Computed values

Crystal	Symmetry	System	Method	Remark	Result
RuAl (110) surface, bare before adsorption, with 23.9 × 10¹⁴ O atoms/cm² adsorbed	-	1.00 nm² cell	r2SCAN+rVV10	a rebuilt layer, which a real surface needn't reach; r2SCAN+rVV10's magnetism here may be an artefact; this method missed its lab check on level shifts	Φ 4.54 eV; work function change relative to the unmodified surface -0.29 eV
BaCd2	Imma	r2SCAN structure, axes a < b < c	HSE06	-	average Fermi velocity 5.57 ×10⁵ m/s
amorphous InGaO_x (In/Ga = 1/5)	-	O atom (bonded to 1 In and 2 Ga; 3.41 Å from the defect) at an O vacancy holding two H (charge +2; as one H on metal and a hydroxyl; the missing O was bonded to 3 Ga; nearest metals Ga at 2.0 Å, Ga at 2.2 Å, Ga at 2.6 Å, Ga at 3.2 Å and Ga at 3.4 Å)	LAK on r2SCAN geometries	such values missed their lab check; a learned potential made the glass	¹⁷O quadrupole coupling C_Q (eQV_zz/h) 5.48 MHz
a-HfO2 with 6.7 F/nm²	-	ligand transfer F* + Hhfac → hfac* + HF, which hands hfac to a top Hf atom (originally bonded to 5 F and 1 O), 1.19 nm² cell	rev-vdW-DF2//r2SCAN+rVV10	not checked against measurements; one patch of a glass that a learned potential made; the surface is metastable, as it has a lower form	adsorption energy before reaction (negative if bound) -1.06 eV; energy change of reaction, separated reactants to products after desorption -0.30 eV; ΔE_rxn (separated reactants → adsorbed products, before desorption) -0.14 eV; desorption energy (E_des) of the gas-phase product -0.16 eV; ΔE_r between separated reactants and separated products, surface in its lowest-lying structure found -0.20 eV